DFT results

compound & space group & system & theory & mean distance to the nearest neighbour [Å] & distance between the film's outermost nuclei [Å] & shortest distance between two atoms [Å] \\
\hline
orthorhombic Y3Ni2Si2 (yttrium nickel silicide) & Immm & (100) slab, 4.0 Å thick layer & DFT-r2SCAN & 2.493 & 2.200 & 2.208 \\